Computed values

SrLaN [P4/nmm] by SCAN → computed band gap 0.00 eV
BaKNiF6 [P312] by HSE → computed band gap 0.00 eV
Pd2CuGa [P4/mmm], +1.6% biaxial strain in the (001) plane by GGA-PBEsol → computed band gap 0.00 eV
SnGe2SiO8 [Cmmm] by r²SCAN → computed band gap 2.62 eV
Hf2SnO [Fdd2], under 4 GPa pressure by HSE → computed band gap 0.00 eV
BaLi4Sb2 [R-3m] by TASK → computed band gap 1.61 eV
Pb5S2Se2Te [C2/m] by HSE → computed band gap 0.79 eV
Cd7S2Se2Te3 [R3m], cell parameters taken from Hg7S2Se2Te3 by HSE → computed band gap 0.86 eV